GGA-PBEsol run on orthorhombic InAl4Sb5 (Imm2), +1.5% biaxial strain in the (001) plane finished: energy relative to the unstrained cell = 3.108 meV/atom, mean in-plane stress, positive in tension = 1.083 GPa
HSE run on monoclinic Mg2Sn2Se3Te (Cm) finished: computed smallest direct gap = 1.111 eV
PBEsol+DMFT run on cubic VRhGe (F-43m) finished: computed band gap = 0.3 eV
PBEsol+DMFT run on L12 ScRh3 finished: largest lasting moment of a d shell in the paramagnet = 0.072 μB, largest instantaneous moment of a d shell = 1.237 μB, mass enhancement of the quasiparticles = 1.154
r2SCAN+SOC run on rhombohedral Ge7Si3 (R3m) (remark: doubtful: it includes the strain energy of another functional's geometry) finished: formation energy = 0.0 eV per atom
DD-r2SCANH run on monoclinic Li2CdSiSe2STe (Cm) finished: computed band gap = 3.1 eV
SevenNet-l3i5 (machine-learned potential) run on orthorhombic Hf6Mo2WPd3 (Cmmm) finished: bulk modulus = 154 GPa
BEEF-vdW run on kesterite Cu2ZnGeTe4, +0.5% biaxial strain in the (110) plane finished: energy relative to the unstrained cell = 0.338 meV/atom, mean in-plane stress, positive in tension = 0.406 GPa